DFT results

gas-phase reaction CrO2Cl2 → CrO2Cl + Cl / a collision-limit estimate on r²SCAN-D4//PBE0-D3(BJ) (remark: not checked against measurements) / upper bound on log10(k∞/s⁻¹) at 200 °C: -19.1 / upper bound on log10(k∞/s⁻¹) at 300 °C: -12.8 / upper bound on log10(k∞/s⁻¹) at 400 °C: -8.3
gas-phase reaction Mg(OH)2 → Mg(OH) + OH / a collision-limit estimate on ωB97M(2)//PBE0-D3(BJ) (remark: not checked against measurements) / upper bound on log10(k∞/s⁻¹) at 200 °C: -31.4 / upper bound on log10(k∞/s⁻¹) at 300 °C: -23.0 / upper bound on log10(k∞/s⁻¹) at 400 °C: -17.1
gas-phase reaction Sc(vinyl)Cl2 → ScCl2 + vinyl / a collision-limit estimate on ωB97M(2)//PBE0-D3(BJ) (remark: not checked against measurements) / upper bound on log10(k∞/s⁻¹) at 200 °C: -19.3 / upper bound on log10(k∞/s⁻¹) at 300 °C: -12.7 / upper bound on log10(k∞/s⁻¹) at 400 °C: -8.1
gas-phase reaction BMe2(CH2Ph) → BMe2 + CH2Ph / a collision-limit estimate on r²SCAN-D4//PBE0-D3(BJ) (remark: not checked against measurements) / upper bound on log10(k∞/s⁻¹) at 200 °C: -18.3 / upper bound on log10(k∞/s⁻¹) at 300 °C: -11.6 / upper bound on log10(k∞/s⁻¹) at 400 °C: -6.9
gas-phase reaction GaCl2(NSi2H6) → GaCl2 + NSi2H6, NSi2H6: disilylamido / a collision-limit estimate on CCSD(T)//PBE0-D3(BJ) (remark: not checked against measurements) / upper bound on log10(k∞/s⁻¹) at 200 °C: -24.2 / upper bound on log10(k∞/s⁻¹) at 300 °C: -16.5 / upper bound on log10(k∞/s⁻¹) at 400 °C: -11.2
gas-phase reaction P(CF3)3 → P(CF3)2 + CF3 / a collision-limit estimate on ωB97M(2)//PBE0-D3(BJ) (remark: not checked against measurements) / upper bound on log10(k∞/s⁻¹) at 200 °C: -12.2 / upper bound on log10(k∞/s⁻¹) at 300 °C: -6.5 / upper bound on log10(k∞/s⁻¹) at 400 °C: -2.6
gas-phase reaction AlH3(thf) → AlH3 + THF, thf: tetrahydrofuran / a collision-limit estimate on ωB97M-V//PBE0-D3(BJ) (remark: not checked against measurements) / upper bound on log10(k∞/s⁻¹) at 200 °C: 5.8 / upper bound on log10(k∞/s⁻¹) at 300 °C: 7.8 / upper bound on log10(k∞/s⁻¹) at 400 °C: 9.2
the gas-phase reaction [InH2(SH)]2 → 2 InH2(SH) / a collision-limit estimate on ωB97M(2)//PBE0-D3(BJ) (remark: not checked against measurements) / upper bound on log10(k∞/s⁻¹) at 200 °C: 3.3 / upper bound on log10(k∞/s⁻¹) at 300 °C: 6.0 / upper bound on log10(k∞/s⁻¹) at 400 °C: 7.9
the gas-phase reaction Fe(Me-amd)3 → Fe(Me-amd)2 + Me-amd, Me-amd: N,N'-dimethylacetamidinato / a collision-limit estimate on r²SCAN-D4//PBE0-D3(BJ) (remark: not checked against measurements; a ground state's spin is unsure) / upper bound on log10(k∞/s⁻¹) at 200 °C: -3.7 / upper bound on log10(k∞/s⁻¹) at 300 °C: 0.5 / upper bound on log10(k∞/s⁻¹) at 400 °C: 3.4
gas-phase reaction HfEtCl3 → HfEtCl2 + Cl / a collision-limit estimate on ωB97M-V//PBE0-D3(BJ) (remark: not checked against measurements) / upper bound on log10(k∞/s⁻¹) at 200 °C: -40.7 / upper bound on log10(k∞/s⁻¹) at 300 °C: -30.6 / upper bound on log10(k∞/s⁻¹) at 400 °C: -23.5
gas-phase reaction NiMe2(tmeda) → NiMe2 + tmeda, tmeda: tetramethylethylenediamine / a collision-limit estimate on CCSD(T)//PBE0-D3(BJ) (remark: not checked against measurements; a ground state's spin is unsure; a large T1 diagnostic) / upper bound on log10(k∞/s⁻¹) at 200 °C: -6.3 / upper bound on log10(k∞/s⁻¹) at 300 °C: -1.5 / upper bound on log10(k∞/s⁻¹) at 400 °C: 1.8
the gas-phase reaction Mg(acac)2(NH2Me) → Mg(acac)2 + MeNH2, acac: acetylacetonato / a collision-limit estimate on ωB97M-V//PBE0-D3(BJ) (remark: not checked against measurements) / upper bound on log10(k∞/s⁻¹) at 200 °C: 10.6 / upper bound on log10(k∞/s⁻¹) at 300 °C: 11.8 / upper bound on log10(k∞/s⁻¹) at 400 °C: 12.7